DFT results

According to DFT-r2SCAN, the point defect Ru_Ta in β-lithium orthotantalate (1 out of 4) has a total spin moment per cell of 3 μ_B.

According to DFT-PBEsol, the neutral point defect Mg_Si (site 1 of 2) in MgSiO3 (magnesium metasilicate) in Imm2 (30 atoms per supercell) (remark: doubtful: the moment doesn't fit the electron count, so bands are partly filled on this k-mesh) has a total spin moment per cell of 1.459 μ_B and a maximum atom-resolved spin moment of 0.221 μ_B.

According to DFT-r2SCAN, the neutral point defect V_S in spinel MnSc2S4 (28 atoms per supercell) (remark: not the ground state; doubtful: the moment doesn't fit the electron count, so bands are partly filled on this k-mesh) has a total spin moment per cell of 18.36 μ_B and a maximum atom-resolved spin moment of 4.340 μ_B.

At the DFT-HSE06 level, the point defect Fe_Au (4-fold site) in Au3Ni3Te8 in R-3m (1 out of 6) (remark: doubtful) shows a total spin moment per cell of 3.049 μ_B and a maximum atom-resolved spin moment of 3.395 μ_B.

At the HSE12 level, a neutral Fe-on-Al antisite in Y2Fe3Al in R-3m (24-atom cell) (remark: doubtful) shows a total spin moment per cell of 33.31 μ_B.

According to r2SCAN+rVV10, the point defect Ca_La in orthorhombic lanthanum indate in Pnma (1 out of 8) (remark: doubtful: the moment doesn't fit the electron count, so bands are partly filled on this k-mesh) has a total spin moment per cell of 0.635 μ_B and a maximum atom-resolved spin moment of 0.036 μ_B.

At the PBEsol+SOC level, the point defect N_O in AuO in P2_1/c (1 out of 16) (remark: doubtful: the moment doesn't fit the electron count, so bands are partly filled on this k-mesh) shows a total spin moment per cell of 0.876 μ_B, a maximum atom-resolved spin moment of 0.420 μ_B and a magnitude of the largest atomic orbital magnetic moment of 0.052 μ_B.

At the DFT-PBEsol level, Lu substituting for Mg in Mg2SiO4 in Fd-3m (1 in 8) (remark: doubtful) shows a total spin moment per cell of 0.375 μ_B.

According to DFT-r2SCAN, Sn substituting for V in Cs2AgVS4 in Fddd (1 in 4) (remark: doubtful) has a total spin moment per cell of 1.001 μ_B.

At the r2SCAN+rVV10 level, the point defect Co_In in pyrochlore indium disilicate (1 out of 8) shows a total spin moment per cell of 4 μ_B and a maximum atom-resolved spin moment of 2.937 μ_B.

According to DFT-HSE06, the neutral point defect O_i in L12 Pd3Cr (32 atoms per supercell) has a total spin moment per cell of 0.002 μ_B and a maximum atom-resolved spin moment of 3.745 μ_B.

At the DFT (LDA) level, the point defect Cl_S (next to 2 As) in As2S5 (arsenic pentasulfide) in Fdd2 (1 out of 30) shows a total spin moment per cell of 1 μ_B and a maximum atom-resolved spin moment of 0.707 μ_B.

According to r2SCAN+D3(BJ)-ATM, the point defect In_Nb in monoclinic aluminum niobate (1 out of 6) has a total spin moment per cell of 2 μ_B and a maximum atom-resolved spin moment of 0.901 μ_B.

At the r2SCAN-L level, the neutral point defect Cl_Se in C3Se2Cl4 in P2_1/m (36 atoms per supercell) shows a total spin moment per cell of 1 μ_B and a maximum atom-resolved spin moment of 0.247 μ_B.

At the HSE06+D3(BJ) level, vanadium replacing Te (site 1 of 3) in alpha-arsenic telluride (doped with 5.56% vanadium) shows a total spin moment per cell of 3 μ_B and a maximum atom-resolved spin moment of 2.549 μ_B.

According to DFT-r2SCAN, Cs substituting for Ba in Ba3Cr2S6 in R-3c (1 in 12) (remark: not the ground state) has a total spin moment per cell of 23 μ_B and a maximum atom-resolved spin moment of 2.961 μ_B.